Calculated properties

Fe1 H2 O2 in Cc, No. 9 / r2SCAN+rVV10 / enthalpy of formation -1.1 eV per atom; vs measured: Fe1 H2 O2 (CdI2 type, P-3m1): formation enthalpy -568 kJ/mol (298 K)
C28 Cl6 O1 P10 in P1, No. 1, spin polarization neglected / r2SCAN+rVV10 / enthalpy of formation -0.2 eV per atom
CsZnAlSe<sub>3</sub> (cesium zinc aluminum selenide) in Pm, No. 6 / r²SCAN / enthalpy of formation -1.1 eV per atom
MnFeBr<sub>4</sub> (manganese iron bromide) in R-3m, No. 166 / r2SCAN+U+rVV10 / enthalpy of formation -1.0 eV per atom
La<sub>2</sub>ZnFeO<sub>6</sub> (lanthanum zinc iron oxide) in P2<sub>1</sub>/c, No. 14 / r2SCAN+U / enthalpy of formation -2.7 eV per atom
Ca<sub>2</sub>BiVO<sub>6</sub> (calcium bismuth vanadium oxide) in Cmc2<sub>1</sub>, No. 36 / r²SCAN / enthalpy of formation -2.7 eV per atom
Tl2Pb2Te3 in I-4 / LDA / enthalpy of formation -0.3 eV per atom
BaCaBi in P63/mmc / r²SCAN / enthalpy of formation -0.8 eV per atom